When a (110)-oriented RhTaO$_4$ surface (No. 109) (film thickness 7.1 Å) is calculated with DFT (r2SCAN), the specific surface energy is 1.56 J/m2.
When the (010) surface of Ta2O5 (Cmmm) (19.5 Å film) is calculated with RPBE (remark: doubtful: it includes the strain energy of another functional's geometry), the specific surface energy is 0.32 J/m2.
We ran MACE-MPA-0 (machine-learned potential) on a (11$\bar{2}$0)-oriented VMoN$_2$ surface (No. 194) (film thickness 5.6 Å) and found that its specific surface energy is 1.79 J/m2.
We ran DFT-LDA on a (110)-oriented Mo$_2$Co$_2$Ni surface (No. 139) (film thickness 7.4 Å) (remark: doubtful: it includes the strain energy of another functional's geometry) and found that its specific surface energy is 3.31 J/m2.